DFT results

According to DFT-r2SCAN, an O atom (bonded to 3 In and 1 Zn; 3.85 Å from the defect) at an O vacancy (charge +2; the missing O was bonded to 2 In and 1 Zn; nearest metals Zn at 2.3 Å, In at 2.3 Å, In at 2.5 Å, Zn at 3.0 Å and Zn at 3.1 Å) in amorphous In-Zn mixed oxide with a molar In-to-Zn ratio of 5:1 (remark: not checked against measurements; a learned potential made the glass; without the cell's charged background, about 0.2 eV higher per unit of positive charge; with the core hole its sign may differ) has an initial-state O 1s binding energy relative to the average for oxygen in the defect-free film of 0.08 eV and an O 1s binding energy shift in the initial-state approximation, relative to the same atom without the defect of 0.03 eV.
According to harmonic transition-state theory on RPBE//rev-vdW-DF2, the reaction Al(C2H5)2I* → Al(C2H5)2* + I* on Al/Sc-terminated Al3Sc(111) (remark: no saddle, as the path falls straight to the products) has a log₁₀ of the surface reaction probability per collision from the gas phase at 300 °C of -0.4.
At the TASK on r²SCAN geometries level, Al-site-doped AlSb (F-43m) with 2.7×10²⁰ Mg atoms per cm³ (1.56% of that sublattice) (ordered neutral dopants, r2SCAN+rVV10 lattice parameters of the pristine host, spin-orbit coupling neglected) (remark: the same calculation in HSE06 missed its lab check) shows a calculated ΔEg (undoped host, same hole density, jellium background) of 0.010 eV, an optical effective mass for the same hole doping modelled by a uniform neutralising background instead of dopants of 0.395 mₑ and an unscreened plasma energy of the undoped host at the same hole concentration with a jellium background of 0.967 eV.
According to ωB97X-D3(BJ), gaseous SbMe2(OiPr)⁺ (doublet, cation of: isopropoxodimethylantimony) has a ZPE of 4.673 eV.